ThCr2Si2 (I4/mmm): theory against experiment

Density. Calculations give 7.47 g/cm³ with GGA-PBE, 7.759 g/cm³ with GGA-PBEsol and 7.25 g/cm³ with r²SCAN. Measurements give 7.53 g/cm³ (ThCr2Si2 type, X-ray density, X-ray diffraction).

Lattice constant a. Calculations give 4.027 Å with GGA-PBEsol. In the lab it is 4.043 Å (ThCr2Si2 type, X-ray diffraction).

Lattice constant c. Calculations give 10.35 Å with GGA-PBEsol. Measurements give 10.577 Å (ThCr2Si2 type, X-ray diffraction).